First-principles data

hexagonal La2O3 in P-3m1, F on O's site next to N on O's site, charge -2, at a 6-fold site of O and a 4-fold site of O, C1 symmetry
functional: PBEsol at r2SCAN's lattice
⟨d(N–La)⟩ (defect N, 2 neighbors, 70-site cell, 1 k-point): 2.299 Å
⟨d(F–La)⟩ (defect F, 3 neighbors, 70-site cell, 1 k-point): 2.751 Å